First-principles data

| compound | symmetry | system | functional | remark | result | lab value |
|---|---|---|---|---|---|---|
| tetragonal KNbO₃ (potassium niobium oxide) | #99 | +2% [100] uniaxial strain | DFT-PBEsol | - | lattice constant c 4.032 Å; density 4.624 g/cm³; mean distance to the nearest neighbour 2.106 Å; shortest distance from K to its first shell of neighbours 2.779 Å; longest distance from K to its first shell of neighbours 2.926 Å; mean transverse strain -0.456 % | unstrained KNbO3 (orthorhombic, Amm2): density = 4.617 g/cm³; unstrained KNbO3 (tetragonal, P4mm): a = 3.997, c = 4.063 Å |
| V₂AlC MAX phase | #194 | +2.4% [112̄0] uniaxial strain | DFT-r2SCAN | - | lattice constant c 13.04 Å; density 4.879 g/cm³; mean distance to the nearest neighbour 2.185 Å; shortest distance from Al to its first shell of neighbours 2.724 Å; longest distance from Al to its first shell of neighbours 2.955 Å; mean transverse strain -0.519 % | unstrained V2AlC (MAX phase, P63/mmc): a = 2.91, c = 13.19 Å; unstrained V2AlC (P63/mmc): density = 4.87 g/cm³ (theoretical density from lattice parameters) |
| nordenskiöldine (CaB₂SnO₆) | - | under biaxial strain of -1% in the (101̄0) plane | DFT-PBE | - | lattice constant c 16.18 Å; density 4.074 g/cm³; mean distance to the nearest neighbour 1.553 Å; shortest distance from Sn to its first shell of neighbours 2.079 Å; longest distance from Sn to its first shell of neighbours 2.093 Å; strain normal to the (10-10) plane 0.666 % | unstrained CaB2SnO6 (nordenskioldine, dolomite type, R-3): density = 4.22 g/cm³ (calculated from cell, X-ray); unstrained CaB2SnO6 (nordenskioldite, dolomite type, R-3): a = 4.858, c = 16.08 Å |
| orthorhombic Cd₃PbS₄ (cadmium lead sulfide) | #38 | - | DFT-PBEsol | doubtful | lattice constant c 11.76 Å | - |
| hexagonal Au₂B₃ (gold boride) | #194 | - | DFT-PBE | doubtful | lattice constant c 15.24 Å | - |
| ZnGeN2 | P-6m2 | at 1 GPa | PBE+D3(BJ) | doubtful | lattice constant c 5.299 Å | - |
| Hf3Zr3TiN7 | I4mm | -3.6% biaxial strain in the (100) plane | DFT-PBE | - | lattice constant c 30.52 Å; density 10.22 g/cm³; mean distance to the nearest neighbour 2.154 Å; shortest distance from Zr to its first shell of neighbours 2.114 Å; longest distance from Zr to its first shell of neighbours 2.258 Å; strain normal to the (100) plane 2.635 % | - |
| tetragonal La₂NiLiSb₄ (lanthanum nickel lithium antimonide) | #115 | under biaxial strain of -1% in the (100) plane | DFT-PBE | - | lattice constant c 10.02 Å; density 6.945 g/cm³; mean distance to the nearest neighbour 2.909 Å; shortest distance from Ni to its first shell of neighbours 2.608 Å; longest distance from Ni to its first shell of neighbours 2.626 Å; strain normal to the (100) plane 0.697 % | - |
| tetragonal Ru-Ni-Al compound RuNiAl₂ | #123 | -0.5% [100] uniaxial strain | DFT-PBEsol | - | lattice constant c 5.682 Å; density 7.098 g/cm³; mean distance to the nearest neighbour 2.532 Å; shortest distance from Ni to its first shell of neighbours 2.531 Å; longest distance from Ni to its first shell of neighbours 2.977 Å; mean transverse strain 0.154 % | - |
| Mg2Zn5O7 | R3m | -0.5% biaxial strain in the (10-10) plane | DFT-r2SCAN | - | lattice constant c 54.96 Å; density 4.901 g/cm³; mean distance to the nearest neighbour 1.969 Å; shortest distance from Mg to its first shell of neighbours 1.960 Å; longest distance from Mg to its first shell of neighbours 1.973 Å; strain normal to the (10-10) plane 0.549 % | - |
| rhombohedral NaBiO₃ (sodium bismuth oxide) | #161 | initial symmetry: Cc (No. 9) | DFT-r2SCAN | doubtful | lattice constant c 14.17 Å | - |
| trigonal HgZnSe₂ (mercury zinc selenide) | #156 | under biaxial strain of +0.8% in the (101̄0) plane | DFT-r2SCAN | - | lattice constant c 6.986 Å; density 6.710 g/cm³; mean distance to the nearest neighbour 2.518 Å; shortest distance from Se to its first shell of neighbours 2.456 Å; longest distance from Se to its first shell of neighbours 2.657 Å; strain normal to the (10-10) plane -0.828 % | - |